Calculated properties

trigonal O1 Sc6 [P-31m], at 1.5 GPa by r²SCAN → relative change in volume ΔV/V0 -2.014 %
8H-SiC, at 2 GPa by r²SCAN → relative change in volume ΔV/V0 -0.861 %
tetragonal B1 Ni2 [I4/mcm], at 3 GPa by r²SCAN → relative change in volume ΔV/V0 -1.056 %
rhombohedral ordered In0.25Ga0.25Al0.5N [R-3m], at 10 GPa by r²SCAN → relative change in volume ΔV/V0 -3.735 %
tetragonal Hf1 N2 O1 Zr1 [I4mm], at 12 GPa by r²SCAN → relative change in volume ΔV/V0 -6.383 %
trigonal Al2 In1 O6 Sc1 [P-3m1], at 12 GPa by HSE06 → relative change in volume ΔV/V0 -4.975 %
tetragonal Ag1 Ca1 Cu1 Si2 [I-4m2], at 3 GPa by r²SCAN → relative change in volume ΔV/V0 -3.035 %
trigonal S3 Se3 Sn2 Ti1 [P3m1], at 0.5 GPa by r2SCAN+rVV10 → relative change in volume ΔV/V0 -1.687 %
trigonal ordered MgS0.5Te0.5 [P3m1], at 1 GPa by r²SCAN → relative change in volume ΔV/V0 -2.074 %
tetragonal ordered CaS0.75Se0.25 [P4/mmm], at 1 GPa by r²SCAN → relative change in volume ΔV/V0 -1.616 %
InAlN2 [R-3m], at 5 GPa by r²SCAN → relative change in volume ΔV/V0 -2.103 %
hexagonal ordered Mg0.5Zn0.5O [P-6m2], at 2 GPa by r²SCAN → relative change in volume ΔV/V0 -1.298 %
rhombohedral Al2 C1 O1 [R-3m], at 6 GPa by r²SCAN → relative change in volume ΔV/V0 -2.725 %
In3GaPSb3 [R3m], at 2 GPa by r²SCAN → relative change in volume ΔV/V0 -3.620 %
trigonal Hf1 S1 Se3 Sn1 [P3m1], at 1 GPa by HSE06+D3 → relative change in volume ΔV/V0 -4.061 %
tetragonal Mo5 V3 [P4/mmm], at 4 GPa by r²SCAN → relative change in volume ΔV/V0 -1.566 %